Compound & Space group & Case & Functional & Result \\
\hline
ordered TiS$_{0.25}$Te$_{1.75}$ & P3m1 & - & rVV10 & lowest optical phonon at the zone centre (negative if imaginary) 11.60 cm⁻¹ \\
Pb3ZnSeTe3 & Pm & - & r²SCAN & volume 35 Å³/atom \\
ordered HgSnAs$_{1.5}$Sb$_{0.5}$ & C2 & - & MACE-MPA-0 (machine-learned potential) & volume 31 Å³/atom \\
ordered BeCd$_{0.5}$Hg$_{0.5}$Se$_{2}$ & I$\bar{4}$ & - & PET-OMat-S+D3(BJ) (machine-learned potential) & bulk modulus 63 GPa \\
1T-titanium ditelluride & - & +1.5% uniaxial strain parallel to [1$\bar{1}$00] & SCAN+rVV10 & density of states within about 0.2 eV of the Fermi level 0.435 states/eV per atom; mean Fermi velocity 3.993 10⁵ m/s; energy relative to the unstrained cell 0.932 meV/atom; uniaxial stress, positive in tension 1.047 GPa \\
antimony monohydride & Ama2 & - & r2SCAN+D3(BJ) & volume 20 Å³/atom \\
AlSeI & C2/m & - & rVV10 & formation energy -0.9 eV/atom \\
In2S2Se & Imm2 & - & GGA-PBEsol & formation energy -0.5 eV/atom \\